According to r2SCAN+rVV10, CaCo<sub>2</sub>O<sub>3</sub> in Cmmm, orthorhombic has a density of states within about 0.2 eV of the Fermi energy of 0.422 states/eV per atom, a spin polarization ratio near the Fermi energy of -39.40 % and a maximum spin magnetic moment on a single atom of 1.645 Bohr magnetons.
According to optB88-vdW, NbZn<sub>2</sub>Tl in P4/mmm, tetragonal has a density of states within about 0.2 eV of the Fermi energy of 0.261 states/eV per atom and a mean Fermi velocity ⟨v<sub>F</sub>⟩ of 6.072 10⁵ m/s.
At the r2SCAN level, Fe6BP2 in P-62m (no spin) shows a density of states within about 0.2 eV of the Fermi energy of 1.110 states/eV per atom and an energy difference E − E(FM start) of 522.4 meV per Fe atom.
At the LDA level, CoSnO<sub>3</sub> in R-3, rhombohedral (uniaxial strain ε = -1% along [0001]) shows a density of states within about 0.2 eV of the Fermi energy of 0.887 states/eV per atom, a spin polarization ratio near the Fermi energy of -99.72 % and a maximum spin magnetic moment on a single atom of 2.545 Bohr magnetons.
According to BEEF-vdW, ZrTa<sub>3</sub> in Fm-3m, cubic (at the lattice parameters of TiTa<sub>3</sub>) has a density of states within about 0.2 eV of the Fermi energy of 1.502 states/eV per atom, a mean Fermi velocity ⟨v<sub>F</sub>⟩ of 4.845 10⁵ m/s, a Hill-averaged shear modulus G<sub>H</sub> of 56.58 GPa, an E<sub>VRH</sub> of 155.7 GPa, a single-crystal elastic constant C11 of 266.8 GPa and a single-crystal elastic constant C12 of 181.6 GPa.
According to rVV10, 3R-TaSe<sub>2</sub> has a density of states within about 0.2 eV of the Fermi energy of 0.846 states/eV per atom and a mean Fermi velocity ⟨v<sub>F</sub>⟩ of 2.511 10⁵ m/s.
At the AM05 level, Y<sub>2</sub>PdMn<sub>3</sub>Sn<sub>4</sub> in P-4m2, tetragonal shows a density of states within about 0.2 eV of the Fermi energy of 0.876 states/eV per atom, a spin polarization ratio near the Fermi energy of -49.89 % and a maximum spin magnetic moment on a single atom of 3.651 Bohr magnetons.
At the PBEsol level, Pt3Ge in P63/mmc shows a density of states within about 0.2 eV of the Fermi energy of 0.743 states/eV per atom.
According to N12, Y2Ir2Co in Immm (at 15 GPa) has a density of states within about 0.2 eV of the Fermi energy of 0.940 states/eV per atom, a spin polarization ratio near the Fermi energy of -39.24 % and a maximum spin magnetic moment on a single atom of 0.633 Bohr magnetons.
At the LAK level, Ag<sub>2</sub>CoNiAl<sub>4</sub> in P4mm, tetragonal (at the lattice parameters of Ru<sub>2</sub>CoNiAl<sub>4</sub>) shows a density of states within about 0.2 eV of the Fermi energy of 0.207 states/eV per atom, a spin polarization ratio near the Fermi energy of 6.57 % and a maximum spin magnetic moment on a single atom of 0.984 Bohr magnetons.
At the PBEsol level, Zr<sub>2</sub>CoGe in P2<sub>1</sub>/m, monoclinic (-0.5% (010) biaxial strain) shows a density of states within about 0.2 eV of the Fermi energy of 0.943 states/eV per atom, a strain-induced change in total energy of 0.516 meV atom⁻¹ and an average in-plane stress (σ<sub>xx</sub> + σ<sub>yy</sub>)/2 (tensile > 0) of -0.868 GPa.
At the vdW-DF-cx level, Co4Ru5 in I4/mmm (+2% uniaxial strain along [110]) shows a density of states within about 0.2 eV of the Fermi energy of 1.267 states/eV per atom.
At the PBEsol level, YNi<sub>2</sub>Ge<sub>2</sub> in P4/nmm, tetragonal shows a density of states within about 0.2 eV of the Fermi energy of 0.571 states/eV per atom.
At the HSEsol+SOC level, TaNbN<sub>2</sub> in Pmma, orthorhombic shows a density of states within about 0.2 eV of the Fermi energy of 0.122 states/eV per atom.
At the WC level, Hf<sub>3</sub>AlN<sub>2</sub> in Immm, orthorhombic shows a density of states within about 0.2 eV of the Fermi energy of 0.295 states/eV per atom.
At the PBEsol level, WSi in P2<sub>1</sub>3, cubic (at the lattice parameters of CrSi) shows a density of states within about 0.2 eV of the Fermi energy of 0.470 states/eV per atom.
At the PBEsol level, SnSbO<sub>4</sub> in I-4m2, tetragonal shows a density of states within about 0.2 eV of the Fermi energy of 0.198 states/eV per atom.
At the SCAN level, Sn<sub>2</sub>C<sub>3</sub> in R3m, rhombohedral (P = 2 GPa) shows a density of states within about 0.2 eV of the Fermi energy of 0.163 states/eV per atom.
According to r2SCAN+D3(BJ), BiAlH6 in Fm-3m has a density of states within about 0.2 eV of the Fermi energy of 0.070 states/eV per atom.
At the PBEsol+SOC level, CrMnGe in P6<sub>3</sub>/mmc, hexagonal shows a density of states within about 0.2 eV of the Fermi energy of 1.316 states/eV per atom, a maximum spin magnetic moment on a single atom of 1.077 Bohr magnetons and a largest magnitude of the atomic orbital moment μ<sub>L</sub> of 0.024 Bohr magnetons.
According to PBEsol, Fe3CoN4 in P-43m (+0.5% biaxial strain in the (001) plane) has a density of states within about 0.2 eV of the Fermi energy of 0.531 states/eV per atom, a strain-induced change in total energy of 0.388 meV atom⁻¹ and an average in-plane stress (σ<sub>xx</sub> + σ<sub>yy</sub>)/2 (tensile > 0) of 1.384 GPa.
At the PBEsol level, MnPt<sub>7</sub> in I4/mmm, tetragonal shows a density of states within about 0.2 eV of the Fermi energy of 1.136 states/eV per atom, a spin polarization ratio near the Fermi energy of 22.99 % and a maximum spin magnetic moment on a single atom of 3.640 Bohr magnetons.
At the LAK level, LaPd<sub>2</sub>Zn<sub>2</sub> in I4/mmm, tetragonal shows a density of states within about 0.2 eV of the Fermi energy of 0.459 states/eV per atom.
According to HSE06, DyLuNi2Ga4 in Amm2 (remark: not the ground state) has a density of states within about 0.2 eV of the Fermi energy of 0.320 states/eV per atom, a spin polarization ratio near the Fermi energy of -13.09 % and a maximum spin magnetic moment on a single atom of 5.069 Bohr magnetons.